Computed values

TaAs (P-62m) | MS2 | calculated band gap: 0.0 eV
KInTe2 (I4/mcm), on the lattice of TlInTe2 | r2SCAN+rVV10 | mean electron effective mass: 0.25 electron masses
GaBP2 (P3m1) | DFT-PBE | hole mass (harmonic mean over directions): 0.319 m_e
Co6WTi (P-6m2) | SevenNet-l3i5 (machine-learned potential) | shear modulus (Hill average): 74.03 GPa | Young's modulus (Hill average): 200.7 GPa | elastic constant C11: 341.4 GPa | elastic constant C12: 200.9 GPa | elastic constant C13: 156.6 GPa | elastic constant C33: 369.5 GPa
AlMoWTa (F-43m) | DFT (LDA) | density of states within about 0.2 eV of the Fermi level: 1.024 states/eV per atom | mean Fermi velocity: 3.749 10⁵ m/s
CsCl-type GaRu | DFT-r2SCAN | density of states within about 0.2 eV of the Fermi level: 0.839 states/eV per atom | mean Fermi velocity: 5.081 10⁵ m/s
ZnAuAs (F-43m) | LAK | formation energy: 0.1 eV per atom
epsilon-tantalum nitride (P-62m), +1.5% [11-20]/[1-100] shear strain | PW91 | density of states within about 0.2 eV of the Fermi level: 0.095 states/eV per atom